Calculated properties

| crystal | space group | case | lab value | theory | theoretical bandgap [eV] |
|---|---|---|---|---|---|
| MgCdHgS₃ | Cm | - | - | M06-2X | 4.38 |
| inverse spinel Fe₃O₄ | - | at 10 GPa | - | r²SCAN+rVV10 | 0.00 |
| Ag₃As₁₁ | Cm | -1% biaxial strain in the (001) plane | - | DSH | 0.88 |
| Pt₂SOTe₂ | Cm | - | - | HSE06 | 0.00 |
| Al₂AsSb | R3m | +1% uniaxial strain along [0001] | - | HSE06 | 1.10 |
| CrAl₃Ga | R3̄m | - | - | PBEsol+DMFT | 0.00 |
| Na₂LaSbTe₄ | P2/m | - | - | MS-B86bl | 0.99 |
| CuAu-ordered InGaP₂ | - | +0.5% uniaxial strain along [001] | unstrained Ga0.5In0.5P (alloy, F-43m): band gap = 1.85 eV (direct) | HSE06 | 1.78 |
| La₄AsPBr₄ | C2/m | - | - | BEEF-vdW | 0.00 |
| Li₅CuO₄ | C2/m | -0.5% biaxial strain in the (100) plane | - | sX-LDA | 2.85 |
| Ba₂PdCu | Amm2 | - | - | HSE06 | 0.00 |
| Ti₂TaAl₅ | Pmmm | - | - | r2SCAN | 0.00 |